Calculated properties

PET-OMAD-S (machine-learned potential) predicts that PbSnTe2 (R-3m) has a volume of 32.2 Å3/atom. r2SCAN+D3(BJ) predicts that pyrophyllite dehydroxylate (Al2Si4O11) (+1.5% biaxial strain in the (001) plane) has a strain-induced change in total energy of 5.510 meV/atom and an average of the two in-plane principal stresses (tension taken as positive) of 4.750 GPa. DFT-LDA predicts that TiSiN2O (Cc) has a directional harmonic mean hole mass ⟨1/mh*⟩⁻¹ of 1.859 mₑ. r²SCAN predicts that TiN (P63/mmc, #194) has an electron-phonon resistivity at 300 K of 17.2 μΩ-cm. As measured, TiN (Fm-3m) has a resistivity of 22 μΩ cm (298 K). HSE predicts that Zn3MgGe2O8 (R-3m, #166) has a CBM effective mass of 0.28 mₑ. SOGGA predicts that ZnBe2MgS4 (P-42m, #111) has a computed energy gap of 2.97 eV. HSE predicts that YIn2Sc3N6 (P-3m1, #164) has a computed direct band gap of 2.515 eV. GGA-PBEsol gives AlAu5 (P4/mmm, #123) a formation energy per atom of -0.16 eV atom⁻¹. GGA-PBEsol gives Mo2SrBaO8 (I-4m2, #119) an elastic stiffness coefficient c44 of 17.91 GPa, a Voigt-Reuss-Hill Poisson ratio ν_VRH of 0.361, a longitudinal sound velocity vl (polycrystalline) of 4.480 km/s, a polycrystalline transverse sound velocity of 2.088 km/s and a Debye temperature from elastic constants of 268.6 K. r²SCAN predicts that GaTa2Ge (R3m, #160) has a volume of 16.8 Å3/atom. DFT-LDA gives BaAgBi (P63/mmc) a frequency of the lowest Γ-point optical mode (negative values denote imaginary frequencies) of 23.16 cm⁻¹. r²SCAN gives Pb2Ag4S2Te3Se (P1, #1) a frequency of the lowest Γ-point optical mode (negative values denote imaginary frequencies) of 19.74 cm⁻¹. r²SCAN predicts that BaAu (R-3m) (on the lattice of BaIr) has an average nearest-neighbour interatomic distance of 2.955 Å and an average Au-site bond length (3 nearest neighbors) of 2.722 Å. GGA-PBEsol gives Ta2Si3C5 (P3m1, #156) a bulk modulus B0 of 211 GPa. r²SCAN predicts that BiLiCl6 (P312, #149) (remark: doubtful) has a CBM effective mass of 0.47 mₑ. HSE12s predicts that SnAu7 (Fm-3m, #225) (on the lattice of Pt7Sn) has a computed energy gap of 0.00 eV. GGA-PBEsol predicts that Al3InN4 (Amm2, #38) (-0.8% uniaxial strain along [100]) has a volume of 11.6 Å3/atom. GGA-PBEsol gives Y2Sc2Ge2N (I4/mmm) a frequency of the lowest Γ-point optical mode (negative values denote imaginary frequencies) of 105.9 cm⁻¹, a phonon-induced electrical resistivity parallel to the basal plane at 300 K of 72.00 μΩ-cm, an e-ph resistivity at 300 K (I ∥ c) of 95.33 μΩ-cm, an electron-phonon mass enhancement parameter λ of 0.400 and a mean free path le of conduction electrons at 300 K of 2.845 nm. GGA-PBEsol predicts that Ga5As4Sb (R3m, #160) has a formation energy per atom of -0.25 eV atom⁻¹. GGA-PBEsol gives In6Al2P5As3 (Cm) (remark: without LO-TO splitting) a top zone-centre optical mode of 402 cm⁻¹. DD-r2SCANH gives CuMgRbSe2 (Cmme, #67) a computed direct band gap of 4.123 eV. GGA-PBEsol predicts that SrPb2S3 (P-3m1, #164) (remark: without LO-TO splitting) has a top zone-centre optical mode of 244 cm⁻¹. GGA-PBEsol predicts that pyrite-type GeN2 (Pa-3, #205) (+1% biaxial strain in the (001) plane) has a frequency of the lowest Γ-point optical mode (negative values denote imaginary frequencies) of 211.7 cm⁻¹, an average electronic part of the relative permittivity of 7.623 and a zero-frequency electronic refractive index (directional average) of 2.761. DFT-LDA gives CdCaF2Cl2 (P2/m, #10) (remark: doubtful: it includes the strain energy of another functional's geometry) a ΔH_mix relative to CdFCl (R-3m) and CaFCl (R-3m) of -6.451 meV/atom. DFT-LDA predicts that GaCa3O (Pm-3m, #221) (remark: doubtful) has a frequency of the lowest Γ-point optical mode (negative values denote imaginary frequencies) of 110.8 cm⁻¹. r²SCAN gives PbMg4Se5 (Imm2) a formation energy per atom of -1.24 eV atom⁻¹. SG4 gives ZnPt6Mg (Fm-3m, #225) (remark: doubtful) a density of states within about 0.2 eV of the Fermi energy of 0.870 states/eV per atom. GGA-PBEsol predicts that Zr2WGe2Si4 (C222) (on the lattice of Ta2WGe2Si4) has a computed energy gap of 0.00 eV. DD-r2SCANH predicts that SrPbCdO2Cl2 (Cm) has a computed direct band gap of 5.034 eV. mBEEF predicts that InRh3 (P63/mmc, #194) has a formation energy per atom of -0.17 eV atom⁻¹. GGA-PBEsol gives Sn8RhRu3 (P422, #89) (-1% biaxial strain in the (100) plane) a volume of 19.0 Å3/atom. HSE12 gives Al2ZnCuAu2Hf2 (P-4m2, #115) a density of states within about 0.2 eV of the Fermi energy of 0.277 states/eV per atom.